* CdMgTe2 (#160): DFT-PBEsol average volume per atom 33.6 Å3/atom